DFT results

| Compound | Space group | System | Functional | Result | observed |
|---|---|---|---|---|---|
| (100) MnO surface | I-4m2 | - | r²SCAN | r2SCAN molecular adsorption energy of H2 -0.13 eV | - |
| MoB4 | P-3m1 | - | r2SCAN+rVV10 | E_form -0.26 eV atom⁻¹ | - |
| W3TaHf2 | P6_3/mmc | - | r²SCAN | bulk elastic modulus 212 GPa | - |
| AgZnGaSe3 | Cm | - | r2SCAN+rVV10 | total magnetic moment per atom 0.00 μB/atom | - |
| HgN2O6 | Pa-3 | - | r2SCAN+D4 | G-modulus 8 GPa; modulus of elasticity 23 GPa | - |
| YZr5N8 | Pmn21 | neutral N vacancy | r²SCAN | total magnetic moment change ΔM upon vacancy formation 0.99 Bohr magnetons | - |
| C49 HfSi2 | - | - | r²SCAN | calculated density 8.02 g/cm3; cohesive energy Ec 5.79 eV atom⁻¹; density of states at the Fermi energy 0.211 per eV per atom | density = 8.03 g/cm³ (theoretical density) |
| Zr2RbN3 | I4/mmm | - | r2SCANh | calculated Eg^dir 2.08 eV; calculated E_gap with SO coupling 2.04 eV; calculated density 5.37 g/cm3; decomposition energy (negative if stable) -68 meV/atom | - |
| (101) Ga2Pt3Si4 surface | Pmmn | - | r²SCAN | E_vac − EF 4.85 eV | - |
| BiBa2O4 | I4/mmm | neutral oxygen vacancy | r²SCAN | total magnetic moment change ΔM upon vacancy formation 0.00 Bohr magnetons | - |
| Ga2Al8As5P5 | P-4m2 | - | HSE | E_form -0.64 eV atom⁻¹ | - |
| CuAuO2 | R-3m | - | r²SCAN | E_form -0.49 eV atom⁻¹ | - |
| Au17Pt27ZrB6 | P3m1 | - | LDA | calculated density 19.50 g/cm3; decomposition energy (negative if stable) 53 meV/atom; density of states at the Fermi energy 0.40 per eV per atom | - |
| In24GeBi22Te | P4mm | - | r2SCAN+rVV10 | calculated density 8.63 g/cm3; decomposition energy (negative if stable) 30 meV/atom; cohesive energy Ec 2.65 eV atom⁻¹; density of states at the Fermi energy 0.24 per eV per atom | - |
| CaZn4Se5 | P213 | (111) surface | r2SCAN+rVV10 | specific surface energy 0.59 J/m2 | - |
| beta-CdP2 | P43212 | - | an optimally tuned hybrid (PBE-based) | tuned percentage of short-range HF exchange 21.4 %; mean-square spread of the Wannier orbital chosen for optimal tuning 2.17 Å² | - |
| Bi3Zr2Ca3 | P6_3/mcm | - | r2SCAN+rVV10 | bulk elastic modulus 54 GPa | - |
| Al2BeMgLiPTe4 | P2_1 | - | r²SCAN | E_form -0.74 eV atom⁻¹ | - |
| FeMnSi2N4 | Pc | - | HSE | calculated energy gap 3.37 eV | - |
| SnCaF6 | Fm-3m | - | DD-r2SCANH with spin-orbit coupling | calculated energy gap 12.76 eV | - |
| Hf8Sc6RbCsN16 | P2/m | - | r²SCAN | G-modulus 120 GPa; modulus of elasticity 296 GPa | - |
| (201) Zn4Pt9Ni2Mg surface | Pmmm | - | r²SCAN | specific surface energy 1.76 J/m2 | - |
| Ni7Te4 | Immm | - | r²SCAN | E_form 0.03 eV atom⁻¹ | - |
| Mo14V14O76Te | R3 | - | HSE | calculated energy gap 1.22 eV | - |